Simulation summary

formula & symmetry & functional & AMSET-calculated mobility at 300 K for a hole concentration of 10¹⁹ cm⁻³ [cm² V⁻¹ s⁻¹] \\
\hline
orthorhombic Cu$_2$ZnSiS$_4$ & - & AMSET without the carriers' screening of phonons (r²SCAN's bands fitted to HSE06's, with spin-orbit coupling) & 19 \\
K$_5$AuI$_4$ & I4/mmm, tetragonal & AMSET (r²SCAN's bands fitted to HSE06's, with spin-orbit coupling) & 1 \\